Computed values

RaBaCe2As4 (space group Imma), temperature: 600, bands: hse06, carriers: holes, doping: 19 | AMSET without the carriers' screening of phonons (r2SCAN's bands fitted to HSE06's, with spin-orbit coupling) | Seebeck coefficient with 10¹⁹ holes per cm³ at 600 K by AMSET 512 μV/K | peak power factor with holes at 600 K by AMSET 18.1 μW/(cm K²) | peak power factor with holes at 600 K by AMSET along the best axis 19.1 μW/(cm K²) | ratio of the best axis's peak power factor with holes at 600 K by AMSET to the worst axis's at that doping 1.1 | peak figure of merit with holes at 600 K for an assumed lattice 0.73
α-MoTe2, temperature: 600, bands: hse06, carriers: holes, doping: 19 | AMSET without the carriers' screening of phonons (r2SCAN's bands fitted to HSE06's, with spin-orbit coupling) | Seebeck coefficient with 10¹⁹ holes per cm³ at 600 K by AMSET 469 μV/K | peak power factor with holes at 600 K by AMSET 55.4 μW/(cm K²) | peak power factor with holes at 600 K by AMSET along the best axis 79.6 μW/(cm K²) | ratio of the best axis's peak power factor with holes at 600 K by AMSET to the worst axis's at that doping 10.8 | peak figure of merit with holes at 600 K for an assumed lattice 1.74